Computed values

[r2SCAN+rVV10] tungsten cluster (n = 2) on a graphene support, energetically preferred 3D or upright adsorption geometry: smallest W-W separation within the cluster = 2.14 Å, nearest-neighbor distance to a surface C atom = 2.39 Å, Q_Bader of the cluster = 0.42 e, m_s of the cluster (Hirshfeld, net) = 0.6 μ_B, energy to detach the cluster from the support with its shape held frozen (positive if bound) = 1.13 eV
[r2SCAN+rVV10] W_5 supported on adsorbate-free hexagonal-phase La₂O₃(0001), most stable horizontal arrangement (remark: the flat form isn't level): smallest W-W separation within the cluster = 2.33 Å, nearest-neighbor distance to a surface O atom = 1.98 Å, Q_Bader of the cluster = 0.72 e, m_s of the cluster (Hirshfeld, net) = 0.1 μ_B, energy to detach the cluster from the support with its shape held frozen (positive if bound) = 9.34 eV